PdAgCu3 (space group C2/c) was studied in DFT (PBEsol), where its theoretical band gap equals 0.00 eV.
Mg₂NiO₃ (space group P3̄m1, trigonal) was studied in DFT (PBEsol), where its largest spin moment on one atom equals 1.525 μB.
SrHOBr (space group P6₃mc, hexagonal) was studied in HSE06 hybrid DFT, where its density equals 3.756 g/cm³, its mean distance to the nearest neighbour equals 1.848 Å, its lattice constant a equals 4.202 Å, its lattice constant c equals 10.67 Å and its mean distance from the Br site to its 13 nearest neighbours equals 3.330 Å.
KCu₂PO₄ (space group I4̄2m, tetragonal) was studied in HSE06 hybrid DFT (remark: doubtful: it includes the strain energy of another functional's geometry), where its formation energy equals -1.63 eV per atom.